With r2SCAN (VASP, free layers: 2, k points: 12, layers: 4, spin orbit: False), we obtain for an oxygen adlayer on Hf(0001) an E<sub>ad</sub> of O at 1/4 ML coverage of -6.55 eV, a work-function change Δφ at 1/4 monolayer of -0.36 eV and a perpendicular stretch frequency ν<sub>⊥</sub> of O adatoms at 1/4 ML of 462 cm-1. Calculations on atomic oxygen on the Ni monolayer supported on Cu/Ru(0001) at a strain of -4.9% with the mean of r2SCAN and BEEF-vdW yield an E<sub>ad</sub> of O at 1/4 ML coverage of -2.76 eV, a differential E<sub>ad</sub> of O (θ from 1/4 to 1/2 ML) of -1.86 eV, an adsorption energy E<sub>ads</sub> of the O added between 1/2 and 1 ML of -0.386 eV, a perpendicular stretch frequency ν<sub>⊥</sub> of O adatoms at 1/4 ML of 474 cm-1 and a surface–subsurface layer swap energy with adsorbed O of 0.29 eV/atom. With HSE06+SOC, we obtain for B_Si on the film side of the a-Ti<sub>0.50</sub>(Si,Ge)0.50/Si<sub>0.5</sub>Ge<sub>0.5</sub> contact (wide sample 9, site 4, neighbors: 3 Ti + 1 Ge + 2 Si) a segregation energy ΔE<sub>seg</sub> vs. bulk of -0.441 eV and a change in n-type Schottky barrier height of 0.0476 eV. Calculations on oxygen on a monolayer of Re on Pd on Au(111) at +2% strain with r2SCAN (VASP, free layers: 2, k points: 12, layers: 4) yield an E<sub>ad</sub> of O at 1/4 ML coverage of -4.58 eV, a differential E<sub>ad</sub> of O (θ from 1/4 to 1/2 ML) of -3.06 eV, an adsorption energy E<sub>ads</sub> of the O added between 1/2 and 1 ML of -3.05 eV and a perpendicular stretch frequency ν<sub>⊥</sub> of O adatoms at 1/4 ML of 377 cm-1. With PET-MAD (a learned potential), we obtain for a Σ13(510) CSL boundary in Mo decorated with C in interstitial void 3 and S in place of the tight-site Mo atom a GB segregation energy E<sub>seg</sub> per defect of -1.65 eV, a grain boundary energy (GBE) of -0.409 J/m^2 and a grain boundary excess volume of 0.844 Å. With PET-MAD (a learned potential, grain ang: 20, relaxed ang: 15), we obtain for a Σ27(115) grain boundary in Cu with its roomy atom taken out a GB segregation energy E<sub>seg</sub> per defect of -0.103 eV, a grain boundary energy (GBE) of 1.83 J/m^2 and a grain boundary excess volume of 0.987 Å. With r2SCAN (VASP, relaxed), we obtain for B_Si at the a-Ti<sub>0.50</sub>Si<sub>0.50</sub>/Si contact (sample 9, plane 2, site 1, neighbours: 2 Ti, 4 Si) a segregation energy ΔE<sub>seg</sub> vs. bulk of -1.06 eV, a change in n-type Schottky barrier height of 0.0713 eV and a change in volume relative to the undoped structure of -14.0 Å^3. Calculations on P hopping along Si³⁺-O-Si⁴⁺ at a thick Si(001)/SiO2 interface, model D (across 22: Si-O-Si 152°) with PET-MAD (a learned potential) yield a formation energy referenced to the atom in crystalline Si of 3.66 eV and a site energy difference (final site minus initial site) of 0.326 eV. Calculations on a-Ti<sub>0.50</sub>Si<sub>0.50</sub>/Si (contact sample 22, dopant: Ga_Si, plane 3, site 2, NN: 4 Si) with r2SCAN (VASP, relaxed) yield a segregation energy ΔE<sub>seg</sub> vs. bulk of -0.412 eV, a change in n-type Schottky barrier height of 0.585 eV and a change in volume relative to the undoped structure of 1.49 Å^3. With HSE06, we obtain for C hopping along Se(for O)-Si⁴⁺-O at a Si(001)/SiO2 interface, model B (around 13: Si-O-Si 138° and 131°) at -6.0% strain a formation energy referenced to the atom in crystalline Si of 3.96 eV and a site energy difference (final site minus initial site) of 1.06 eV. With PET-MAD (a learned potential), we obtain for oxygen on a monolayer of Os on W on Os(0001) an E<sub>ad</sub> of O at 1/4 ML coverage of -3.46 eV, a differential E<sub>ad</sub> of O (θ from 1/4 to 1/2 ML) of -3.26 eV, an adsorption energy E<sub>ads</sub> of the O added between 1/2 and 1 ML of -2.40 eV and a perpendicular stretch frequency ν<sub>⊥</sub> of O adatoms at 1/4 ML of 531 cm-1. Calculations on O<sub>2</sub> on monolayer zinc supported on ruthenium (0001) at a strain of -3% and an oxygen coverage of 1/4 monolayer with BEEF-vdW (Quantum ESPRESSO) yield a barrier to O<sub>2</sub> dissociation of 0.00 eV, an energy change on dissociative chemisorption of O<sub>2</sub> of -3.84 eV and a work function of the surface without the incoming O<sub>2</sub> of 5.82 eV.